First-principles data

[r2SCAN+rVV10] bare Cu(111), reaction C4H9S* + H2 → BuSH + H* at a full inhibitor layer of butanethiol (bound by BuSH → C4H9S* + ½ H2; 6.1 per nm²), 1.48 nm² cell (remark: this method missed its lab check on layers' densities and losses): E(adsorbed products) − E(separated reactants) = 0.73 eV, reaction energy from the separated reactants to the separated products = 1.69 eV, ΔE_rxn (separated reactants → separated products, surface annealed) = 1.40 eV, gaseous product desorption energy = 0.97 eV
[rev-vdW-DF2] the reaction SiH2I* → SiHI* + H* on Mo(110) (remark: not checked against measurements): reaction energy for separately adsorbed reactants and products = -0.46 eV
[ωB97M-V//r2SCAN+rVV10] amorphous SiO2 film surface with an areal OH density of 4.1/nm², reaction O-H* + Si(NCO)4 → O-Si(NCO)3* + HNCO, 1.45 nm² of surface per supercell (remark: not checked against measurements; one patch of a glass that a learned potential made; the slab has a lower form): E(adsorbed products) − E(separated reactants) = -1.07 eV, reaction energy from the separated reactants to the separated products = -0.51 eV, gaseous product desorption energy = 0.55 eV
[optB88-vdW//rev-vdW-DF2] MoSi2(10-11) surface reaction SiF2N(CH3)2* → SiFN(CH3)2* + F* (hexagonal crystal structure, Si-terminated slab) (remark: not checked against measurements): reaction energy for separately adsorbed reactants and products = 0.14 eV
[RPBE//rev-vdW-DF2] elementary step CH3OH* + O* → CH3O* + OH* on Ru(10-15) (remark: not checked against measurements): reaction energy for separately adsorbed reactants and products = -0.42 eV
[RPBE//r2SCAN+rVV10] bare TiN(100) surface, reaction Zr(NMe2)4 → Zr(NMe2)3* + NMe2* (Zr(NMe2)4 = tetrakis(dimethylamido)zirconium), 1.16 nm² of surface per supercell (remark: not checked against measurements): E(adsorbed products) − E(separated reactants) = 1.13 eV
[rev-vdW-DF2//r2SCAN+rVV10] Ir(111) at zero adsorbate coverage, etch step Cl2(g) → Cl (on 1 Ir) + Cl (on 3 Ir) (Cl2 breaking its Cl-Cl bond), periodic surface cell, 1.02 nm² in area (remark: not checked against measurements): product energy with respect to the separated reactants = -3.18 eV
[rev-vdW-DF2] ring scission on Rh(111) (*cyclo[BBB] → *BBB) (remark: not checked against measurements): reaction energy for separately adsorbed reactants and products = -0.93 eV
[optB88-vdW//rev-vdW-DF2] surface reaction SiCl2OC(CH3)(CHC(CH3)(O))(ads) → acac(ads) + SiCl2(ads) on CoSi2(111) with Si termination, acac: acetylacetonate (remark: not checked against measurements): reaction energy for separately adsorbed reactants and products = 0.42 eV
[rev-vdW-DF2] H-transfer step from adsorbed SiHBr to the W(110) surface, SiHBr* → SiBr* + H* (remark: not checked against measurements): reaction energy for separately adsorbed reactants and products = -0.50 eV
[RPBE//rev-vdW-DF2] conversion of adsorbed Mo(NH)F5 to adsorbed Mo(HF)NF4 on Mo/N-terminated β-Mo2N(001) (remark: this method puts whole depositions too far uphill): reaction energy for separately adsorbed reactants and products = 1.13 eV
[optB88-vdW//r2SCAN+rVV10] amorphous HfO2 film surface with an areal OH density of 6.7/nm², reaction [C2H2N3]* + Hf(NMe2)4 → NMe2* + [C2H2N3]Hf(NMe2)3* (Hf(NMe2)4 = tetrakis(dimethylamido)hafnium) at a full inhibitor layer of 1,2,4-triazole (bound by triazole + OH* → C2H2N3* + H2O; 4.2 per nm²), less one molecule per cell,, 1.19 nm² of surface per supercell (remark: not checked against measurements; one patch of a glass that a learned potential made): E(adsorbed products) − E(separated reactants) = -1.25 eV
[r2SCAN+rVV10] amorphous Al2O3 film surface with an areal OH density of 7.2/nm², reaction O-H* + WCl5 → O-WCl4* + HCl at a full inhibitor layer of (dimethylamino)trimethylsilane (bound by SiMe3(NMe2) + H* → SiC3H9* + C2H7N; 2.7 per nm²), less one molecule per cell,, 1.11 nm² of surface per supercell (remark: not checked against measurements; one patch of a glass that a learned potential made; the slab has a lower form): E(adsorbed products) − E(separated reactants) = -1.97 eV, reaction energy from the separated reactants to the separated products = -1.47 eV
[rev-vdW-DF2] Cl-transfer step from adsorbed Al(CH3)Cl to the Co(0001) surface, Al(CH3)Cl* → Al(CH3)* + Cl* (remark: this method puts whole depositions too far uphill): reaction energy for separately adsorbed reactants and products = -0.27 eV
[rev-vdW-DF2//r2SCAN+rVV10] F-terminated Si(100)-(2×1), one F per dimer atom, etch step (*Ge)(*Si)(*SiF)SiF + F2(g) → (*Ge)(*Si)SiF2 + *SiF2 (F2 breaking the Si-Si dimer bond; Ge in place of one of the site's Si neighbours), periodic surface cell, 1.18 nm² in area (remark: not checked against measurements): product energy with respect to the separated reactants = -8.01 eV
[rev-vdW-DF2] Al(CH3)ClF(a) → Al(CH3)Cl(a) + F(a) on the Al-terminated (110) face of Al3Ta (remark: this method puts whole depositions too far uphill): reaction energy for separately adsorbed reactants and products = 0.70 eV